compound, symmetry, case, functional, remark, result
pristine aluminum (111) substrate, -, "N atom (bonded to 2 C and Zr, and to Al of the surface; one of 2 alike) of intact adsorbed ZrCp(NMe2)3, surface coverage 0.91 nm⁻²", r²SCAN ΔSCF on r²SCAN+rVV10 geometries, "not checked against measurements; partly dissociated, with a bond stretched by over 18%", "core-level N 1s binding-energy shift (relative to N bonded to 2 C and Zr in gaseous ZrCp(NMe2)3, a mean over 3 such atoms, after adding the adsorbate-free surface's work function) -0.12 eV; initial-state part of the N 1s shift (relative to N bonded to 2 C and Zr in gaseous ZrCp(NMe2)3, a mean over 3 such atoms, after adding the adsorbate-free surface's work function) 1.79 eV; final-state (screening) part of the N 1s shift (relative to N bonded to 2 C and Zr in gaseous ZrCp(NMe2)3, a mean over 3 such atoms, after adding the adsorbate-free surface's work function) -1.91 eV"
Ni2 Si1, "Pnma, orthorhombic", "sulfur interstitial (Sᵢ), a further low-energy position, S adjacent to 5 Ni and 2 Si, 1.54 Å off the closest undisplaced Si site", r2SCAN meta-GGA, -, minimum S-Ni distance 2.06 Å; minimum S-Si distance 2.08 Å
ordered Hf₀.₅Zr₀.₅O₂, "Pc, monoclinic", "vacancy–yttrium defect pair (V_O–Y_Zr), polar orthorhombic phase, Hf and Zr in alternate (001) planes, charge 0, spin 1/2, on the O site with 1 Hf and 2 Zr at a mean 2.11 Å, about C1 symmetry, nucleus: O with 2 Zr at 2.10 to 2.36 Å and 2 Hf at 2.17 to 2.20 Å, 2.2 Å from the atom with the most spin", DD-PBE0 on HSE06 geometries, -, isotropic hyperfine parameter a for ¹⁷O -12.7 MHz; ¹⁷O dipolar hyperfine coupling T (A∥ = a_iso + 2T) -4.72 MHz; net spin within the atom's Voronoi cell 0.073 electrons
Ru1 Si1, "Pm3̄m, cubic", "vacancy-mediated tantalum diffusion, Si sublattice, paired with V_Si, rich limits at the elemental references or the onset of spontaneous vacancy formation, other compounds not considered", optB86b-vdW on r²SCAN geometries, the same calculation in r2SCAN missed its lab check; may not be converged with the cell's size; diffusion in real samples may be far faster, Ru-rich activation energy for diffusion via equilibrium vacancies 3.86 eV; Si-rich activation energy for diffusion via equilibrium vacancies 4.46 eV
a-Ga₂O₃, -, "O atom (bonded to 3 Ga; 2.70 Å from the defect) at an O vacancy holding one H (charge -1; as H on metal; the missing O was bonded to 3 Ga; nearest metals Ga at 1.7 Å, Ga at 1.9 Å, Ga at 2.1 Å, Ga at 3.1 Å and Ga at 3.3 Å)", r2SCAN meta-GGA, "not checked against measurements; a learned potential made the glass; metals trap two of the electrons; includes a lasting rearrangement of the glass; without the cell's charged background, about 0.2 eV higher per unit of positive charge; with the core hole its sign may differ", initial-state O 1s binding energy relative to the average for oxygen in the defect-free film 0.47 eV; change in the atom's initial-state O 1s binding energy on introducing the defect 0.22 eV
gaseous NbCl5(thf), -, name: pentachloro(tetrahydrofuran)niobium, binary-encounter-Bethe (BEB) theory on Hartree-Fock orbitals with an ωB97M-V threshold, not checked against measurements, total ionization cross section at an incident electron energy of 100 eV 28.5 Å²; total ionization cross section at an incident electron energy of 200 eV 22.7 Å²; total ionization cross section at an incident electron energy of 500 eV 13.3 Å²; total ionization cross section at an incident electron energy of 1000 eV 8.07 Å²
O vacancy with 2 added H atoms near the amorphous ZrO₂/amorphous Al₂O₃ interface, -, 0.1 Å into the a-Al₂O₃ from interface 1, r2SCAN meta-GGA, one site in one model; a nearby site is lower; a lower state of another sort isn't counted; the same calculation in HSE06 missed its lab check, +2/0 CTL referenced to the VBM of amorphous ZrO₂ 2.66 eV
"amorphous mixed oxide of indium, gallium and zinc in the atomic proportions 3:2:1", -, "O atom (neighbours Ga at 1.81 Å (which has 4 O), Ga at 1.87 Å (4 O), Ga at 1.99 Å (5 O); 3.29 Å from the defect) at an O vacancy holding one H (charge +1; as H on metal; the missing O was bonded to 2 In and 1 Ga; nearest metals In at 1.9 Å, In at 2.1 Å, Ga at 2.7 Å, Ga at 3.1 Å and Ga at 3.4 Å)", r2SCAN meta-GGA, such values missed their lab check; a learned potential made the glass, C_Q(¹⁷O) 5.19 MHz; η_Q 0.42
the gas-phase reaction Mo(CO)5 + B(OH)(OSiH3)2 → MoH(OB(OSiH3)2)(CO)5, -, second reactant: a molecular model of boron's hydroxyl; surface modeled: silica, ωB97M-V//ωB97X-D3(BJ), not checked against measurements; the path may end in a higher isomer of the product, reaction enthalpy ΔH_r (298 K) -25.5 kJ mol⁻¹; Gibbs free energy change for the reaction at 100 °C and 1 bar 40.4 kJ mol⁻¹; Gibbs free energy change for the reaction at 200 °C and 1 bar 58.8 kJ mol⁻¹; Gibbs free energy change for the reaction at 300 °C and 1 bar 77.2 kJ mol⁻¹; Gibbs free energy change for the reaction at 400 °C and 1 bar 95.4 kJ mol⁻¹
Al1 As1, -, "hydrogen–carbon defect pair (Hᵢ–C_As), defect charge 0, point group C3v", HSE06 at r²SCAN's lattice, -, length of the C–H bond at the defect center in a supercell of 64 lattice sites with single-k-point sampling 1.118 Å
extra Ag atom in amorphous SiO₂ with one OH group per six Si, -, averaged over the lowest-energy site in each cell, HSE06 on r²SCAN geometries, not checked against measurements; the glass is a bond-switching model, (1+/1-) charge transition level above the VBM 5.23 eV
reaction Ru(acac)2(CO)2* → Ru(CH3C(O)CC(CH3)O)(acac)(CO)2* + H* on Al-terminated RuAl(100) precovered with 14.9 Al per nm², -, "1.61 nm² cell, acac: acetylacetonate", r²SCAN+rVV10//rev-vdW-DF2, the same calculation in rev-vdW-DF2 missed its lab check on clean surfaces' barriers; the layer is metastable; the clean surface was searched harder than the layer; it binds differently on the clean surface, "coverage-induced shift of the transition-state energy from its clean-surface value, both relative to the gas phase 2.91 eV"
hydroxylated (001) face of monoclinic-phase HfO₂ bearing 7.6 bridging OH groups per square nanometer, -, "surface Hf atom (bonded to 6 O, and to O of the adsorbate; 1.1 Å below the adsorbate-free surface's top heavy atom) beside intact adsorbed MeOH, surface coverage 0.95 nm⁻²", r²SCAN+rVV10, -, Hf-O bond length (min) 1.98 Å; longest Hf–O bond length 2.24 Å; Hf–O(ads) bond length 2.36 Å
stibnite Sb₂S₃, "Pnma, orthorhombic", "palladium replacing antimony (Pd_Sb), Wyckoff position 4c, coordinated by 5 S at an average distance of 2.70 Å", r²SCAN+rVV10 with HSE06 band edges, less sure for a partly filled d or f shell, (1+/0) charge transition level above the VBM 0.37 eV; (1+/0) charge transition level below the CBM 1.46 eV; (0/1-) charge transition level above the VBM 0.80 eV; (0/1-) charge transition level below the CBM 1.03 eV; (1-/3-) charge transition level above the VBM 1.28 eV; (1-/3-) charge transition level below the CBM 0.55 eV
"amorphous mixed oxide of indium, gallium and zinc in the atomic proportions 3:1:1", -, "O atom (bonded to 3 In and 1 Ga; 2.88 Å from the defect) at an O vacancy with one H 4.0 Å away (charge -1; as H on metal; the missing O was bonded to 2 In and 2 Zn; the metals nearest to the vacant site are Ga at 1.6 Å, In at 1.6 Å, Zn at 2.1 Å, Ga at 3.2 Å and Zn at 3.4 Å)", LAK on r²SCAN geometries, "such values missed their lab check; a learned potential made the glass; it may ionize in a larger cell; metals trap two of the electrons, and in HSE06 such forms are almost never as stable as charge +1", C_Q(¹⁷O) -1.78 MHz
"W(110), with half a layer of O in threefold hollows (2×1)", -, "surface W atom (bonded to 2 O and 10 W, and to Cl of the adsorbate; 1.1 Å below the adsorbate-free surface's top heavy atom) beside reacted MoO2Cl2 (split into ClMoO2 (on W) and Cl (on W)), coverage 0.88 per nm²", PBEsol ΔSCF on r²SCAN+rVV10 geometries, "its lab check passed, but had no case like this; other products may be lower", BE(W 4f7/2) relative to the Fermi edge with single-line experimental calibration 31.90 eV; ΔBE(W 4f7/2) vs. the substrate peak 0.50 eV
alpha-CaF₂, -, barium replacing calcium (Ba_Ca), r2SCAN meta-GGA, -, number of unpaired electrons per defect of charge 0 0.0; number of unpaired electrons per defect of charge -1 1; Ba local moment for q = -1 (PAW sphere) 0.04 Bohr magnetons
pristine Ru(0001) slab, -, "band of the Ru-W stretch of W bonded to four F and three Ru (mixed with the Ru-F stretch of F bonded to Ru and W; one mode per cell) at the reacting site after the step WF5* → WF4* + F* (earlier: WF6 dissociates at its bond to F), cell covering 1.0 square nanometres", rev-vdW-DF2, the product may have lower forms, average length of the stretching bonds 2.314 Å
product complex of the gas-phase ligand exchange Pt(CH3)2(cod) + AlI3 → Pt(CH3)(cod)I + Al(CH3)I2, -, "singlet; cod: 1,5-cyclooctadiene", PW6B95-D3(BJ)//ωB97X-D3(BJ), not checked against measurements, enthalpy relative to the separated reactants at 298 K -122.9 kJ mol⁻¹
NbC, Fm-3m, "Pd migration by the vacancy mechanism, on Nb's site, paired with a vacancy of Nb", PBEsol on r²SCAN geometries, the same calculation in r2SCAN missed its lab check; the ideal crystal is unstable in this method, E_a for diffusion at constant c_v 3.95 eV
amorphous Ga-Zn-O with Ga:Zn = 2:1, -, "O atom (bonded to 1 Ga and 2 Zn at 1.86 to 2.06 Å), pristine, quenched model 7", LAK on r²SCAN geometries, such values missed their lab check; a learned potential made the glass, C_Q(¹⁷O) 3.56 MHz
GaP (F-43m) with Tl on 3.12% of the Ga sites (7.7×10²⁰ cm⁻³), -, "periodic array of neutral dopants, at the undoped r2SCAN lattice, no spin-orbit coupling", TASK on r²SCAN geometries, the same calculation in HSE06 missed its lab check, "computed energy gap change due to doping, between the band edges of host character -0.062 eV"
"Br_S-doped HfS₂ (P-3m1) at 2.08% site fraction, 6.2×10²⁰ Br/cm³", -, "bulk layered structure, periodically repeated neutral impurities, r2SCAN+rVV10 lattice of the pure host, spin-orbit coupling not included", HSE06 on r²SCAN+rVV10 geometries, not checked against measurements, "change in VBM energy due to doping, with the host atom cores as reference -0.056 eV; band-unfolding weight of the VBM state 98 %; proportion of the VBM wavefunction residing on Br 1.1 %; E_C(doped) − E_C(undoped) with the host cores aligned -0.049 eV; unfolded spectral weight of the conduction band minimum 89 %; proportion of the CBM wavefunction residing on Br 0.2 %"
O2 Zr1, "P2₁/c, monoclinic", "baddeleyite lattice, a < b < c, β = 99°, stretched along [010], other σ_ij = 0", DFT (PBEsol), the same calculation in r2SCAN missed its lab check; the functionals may not fail in the same way, "ideal tensile strength (ITS, first local maximum in true stress) 25.2 GPa"
"amorphous mixed oxide of indium, gallium and zinc in the atomic proportions 5:1:3", -, "In atom (bonded to 5 O at 2.05 to 2.28 Å), pristine, quenched model 6", LAK on r²SCAN geometries, "such values missed their lab check, which had only other elements; a learned potential made the glass", QCC C_Q for In-115 -349 MHz
amorphous In-Ga-O with In:Ga = 3:1, -, "O atom (bonded to 3 In and 1 Ga; 3.00 Å from the defect) at an O vacancy (charge +2; the missing O was bonded to 2 In and 1 Ga; nearest metals Ga at 2.0 Å, In at 2.5 Å, In at 3.0 Å, In at 3.2 Å and Ga at 3.4 Å)", r2SCAN meta-GGA, "not checked against measurements; a learned potential made the glass; includes a lasting rearrangement of the glass; without the cell's charged background, about 0.2 eV higher per unit of positive charge; with the core hole its sign may differ", initial-state O 1s binding energy relative to the average for oxygen in the defect-free film 0.27 eV; change in the atom's initial-state O 1s binding energy on introducing the defect 0.06 eV
abstraction reaction GaF₃ + SiCl₃ → GaF₂ + SiCl₃F in the gas phase, -, -, ωB97X-D3(BJ), -, reaction entropy change ΔS at 298 K and a pressure of 1 bar -1.8 J/(mol K); reaction zero-point energy change ΔE_ZPE 2.0 kJ mol⁻¹
wurtzite AlN, P63mc, "Co on Al's site, charge -1, spin 3/2, about C3v symmetry, nucleus: Al with 4 N at 1.89 Å, 4.99 Å from the atom with the most spin", HSE06 hybrid DFT, the isotropic part lacks core polarization, smallest-magnitude principal component of A(²⁷Al) 0.78 MHz; intermediate-magnitude principal component of A(²⁷Al) 0.78 MHz; largest-magnitude principal component of A(²⁷Al) 1.54 MHz
Ga1 N1, -, "manganese–lithium defect pair (Mn_Ga–Li_Ga), charge -1, Cs symmetry, local vibrational mode: the 3rd highest of 7, mostly of atoms other than the defect's Li, in a phonon gap", r2SCAN meta-GGA, "its lab check passed, but had no case like this", harmonic frequency shift on replacing the defect's ⁷Li with ⁶Li 1.9 1/cm; Δω_harm (¹⁴N → ¹⁵N at an N site 2.02 Å from the defect Li) -5.3 1/cm
beta-Si3N4, P63/m, "interstitial Pt, neutral, 1e20 defects/cm³, averaged over directions", r²SCAN + T-matrix and Boltzmann transport, this method missed its lab check; may not be converged in the phonon mesh; the change in the bonds probably reaches beyond the atoms calculated; this method makes the pure crystal's conductivity far too high, phonon thermal conductivity at 300 K with mean free paths limited to 20 nm by boundary scattering 20.6 W/mK; phonon thermal conductivity at 300 K with mean free paths limited to 100 nm by boundary scattering 45.6 W/mK; phonon thermal conductivity at 300 K with mean free paths limited to 1000 nm by boundary scattering 80.2 W/mK
gas-phase reaction Mo(cyclo[CH2CHCHCHCHCHCH])(CO)2 + Si(OH)3(Si(OH)3) → Mo(cyclo[CH2CHCHCHCHCHCH])(Si(OH)3)2(CO)2, -, "second reactant: a molecular model of an oxygen vacancy, which is an Si-Si bond; surface modeled: silica", ωB97M-V//ωB97X-D3(BJ), not checked against measurements, reaction enthalpy ΔH_r (298 K) -171.8 kJ mol⁻¹; Gibbs free energy change for the reaction at 100 °C and 1 bar -86.1 kJ mol⁻¹; Gibbs free energy change for the reaction at 200 °C and 1 bar -63.1 kJ mol⁻¹; Gibbs free energy change for the reaction at 300 °C and 1 bar -40.3 kJ mol⁻¹; Gibbs free energy change for the reaction at 400 °C and 1 bar -17.6 kJ mol⁻¹
antipolar Pbca ZrO₂ (001) slab in vacuum (6 cation layers), -, "orientation referred to a 10.1 Å × 5.3 Å × 5.1 Å cell, uncovered faces, each 53 Å² cell containing 2 La in place of central-layer Zr plus 1 O vacancy", one-shot HSE06 on r²SCAN+rVV10 orbitals and geometries, not checked against measurements; the doped film is only metastable; the k-mesh can miss a band edge, ionisation potential referenced to the higher of the two faces' vacuum levels 7.79 eV; ionization energy of the surface with the lower vacuum level 7.30 eV; EA (higher-vacuum-level surface) 2.97 eV; electron affinity of the surface with the lower vacuum level 2.49 eV; computed bandgap energy (counting any surface states) 4.8 eV